With transition-state theory on HSE06-D3(BJ)//r²SCAN+rVV10, we obtain for the etch step (*O)SiF(CH3)2 + HF(g) + NH3(g) → *OH + NH3(g) + SiF2(CH3)2(g) (HF breaking the last Si-O back bond, with NH3 as the proton's relay) on single-silanol-terminated (101) surface of α-cristobalite SiO2 with a hydroxyl density of 4.9 nm⁻² (A_cell = 1.63 nm²) (remark: r2SCAN+rVV10 missed its lab check on barriers; a barrierless path may exist; a higher saddle may lie on the way; a proton is already shared or passed in the adsorbed state; the products lie above the transition state) a log10(k/s⁻¹) for barrier crossing from the adsorbed state at 25 °C of -3.5, a log10(k/s⁻¹) for barrier crossing from the adsorbed state at 250 °C of 3.6 and a log10(k/s⁻¹) for barrier crossing from the adsorbed state at 600 °C of 7.4.

With transition-state theory on r²SCAN+rVV10, we obtain for the reaction Cr(CO)6 → Cr(CO)5* + CO (neutral ligand's displacement) on β-Si3N4(0001) surface with 6.0 NH2/nm² and 6.0 NH/nm² (in-plane supercell area 1.50 nm²) (remark: not checked against measurements) a log10(k/s⁻¹) from the adsorbed state at 300 °C of -0.7 and a log10(k/s⁻¹) from the adsorbed state at 400 °C of 1.3.

With transition-state theory on RPBE//r²SCAN+rVV10, we obtain for the reaction InMe2* → InMe* + Me* (further dissociation; following InMe3 → InMe2* + Me*; the grafted In is bonded to two Ge of the surface) on bare Ge(100), with buckled dimers (p(2×2)) (1.28 nm² cell) (remark: not checked against measurements) a log10 of the rate constant in s⁻¹ at 100 °C of 7.9, a log10 of the rate constant in s⁻¹ at 200 °C of 8.9, a log10 of the rate constant in s⁻¹ at 300 °C of 9.5 and a log10 of the rate constant in s⁻¹ at 400 °C of 10.0.